First-principles data

- low-density a-InGaZnO₄ (ρ = 5.53 g/cm³), O atom (bonded to 3 In and 1 Zn at 2.10 to 2.18 Å), quenched, defect-free, sample ID 3: r²SCAN (remark: such values missed their lab check; a learned potential made the glass; the sign means little, as η is near 1) ¹⁷O quadrupole coupling constant (C_Q) -3.12 MHz, asymmetry parameter of the nuclear quadrupole interaction 0.92
- amorphous InGaZnO_x (In/Ga/Zn molar ratio 4/1/1), O atom (bonded to 2 In, 1 Ga and 1 Zn; 2.58 Å from the defect) at interstitial H (charge -1; as H on metal; nearest metals Zn at 1.7 Å, In at 2.1 Å, Ga at 2.2 Å, In at 3.2 Å and In at 3.7 Å): LAK on r2SCAN geometries (remark: such values missed their lab check; a learned potential made the glass; usually not the lowest form at this charge; includes a lasting rearrangement of the glass) ¹⁷O quadrupole coupling constant (C_Q) -3.12 MHz